Calculations on the (110) surface plane of tetragonal ScInN2 (P4/mmm) (9.1 Å film) with PBEsol yield an electron affinity of 3.76 eV.
Calculations on the (100) surface of InGa4As5 (Imm2) (8.3 Å film) with WC (remark: doubtful: it includes the strain energy of another functional's geometry) yield a surface energy γ of 0.63 J/m2.
Calculations on the (110) surface plane of 3C-SiC (F-43m) (20.0 Å film, hydrogen-capped) with HSE06@PBE yield an ionisation energy of 5.67 eV.
With LAK, we obtain for Si substituting for Al in ScInAl2N4 (R-3m) (12.5% Si) a calculated largest energy gap near the Fermi level of 1.962 eV and a calculated energy gap between occupied and unoccupied states of 0.000 eV.
Calculations on substitutional bromine on the sulfur site (Br_S) (site 2 of 3) in trigonal NbWS3Se (P3m1) (1 in 12) with optB88-vdW (remark: doubtful: it includes the strain energy of another functional's geometry) yield a substitution energy of 0.90 eV.
With HSEsol, we obtain for a sheet of In6Te5S (remark: doubtful: it includes the strain energy of another functional's geometry) an E_mix (reference: InTe and InS sheets of the same type) of 8.494 meV per atom.
With PBE, we obtain for rhombohedral AlIn3O6 (R3) (remark: doubtful) a reciprocal of the direction-averaged inverse hole effective mass of 1.761 m₀.
Calculations on Zr3HfO8 (Amm2) with PBEsol yield an a-axis length of 3.580 Å, a lattice constant b of 7.158 Å and a lattice constant c of 10.34 Å.
With MACE-MPA-0 (machine-learned potential), we obtain for the (100) surface plane of tetragonal Ni2MnGa (I4/mmm) (5.7 Å film) a surface energy γ of 1.76 J/m2.
With PW91, we obtain for monoclinic CuHfZr (C2/m) a density of states N(E) averaged over approximately EF ± 0.4 eV of 0.988 states/eV per atom.
Calculations on the (010) surface plane of monoclinic Al2PSb (Cm) (10.4 Å film) with PBE yield an electron affinity of 4.45 eV.
With LDA, we obtain for monoclinic VMnSi4 (C2/m) a density of states N(E) averaged over approximately EF ± 0.2 eV of 0.353 states/eV per atom.
Calculations on substitutional copper on the zinc site (Cu_Zn) in a sheet of MgMnZn2Cl8 (1 in 6) with PBE yield a workfunction of 6.36 eV.
With PBEsol, we obtain for substitutional manganese on the ruthenium site (Mn_Ru) in tetragonal RuFe2Pt (P4/mmm) (1 in 8) an a-axis length of 3.808 Å, a lattice constant c of 3.503 Å, a doped-site bond distance d_avg, averaged over the 12 nearest neighbours of 2.624 Å and a volume change per atom of -0.386 %.
With HSE06, we obtain for a barium substitutional on thorium in ThCN (C2/m) (1 out of 8) (remark: doubtful) a calculated largest energy gap near the Fermi level of 2.223 eV, a net μ_spin per cell of 1.999 μB and a largest local spin magnetic moment μ_spin of 0.240 μB.
With PBE, we obtain for the (100) surface of NbWO4 (I-4m2) (8.0 Å film) a mean nearest-neighbour distance of 1.942 Å, a vertical distance between the film's topmost and bottommost nuclei of 7.463 Å and a shortest interatomic distance of 1.850 Å.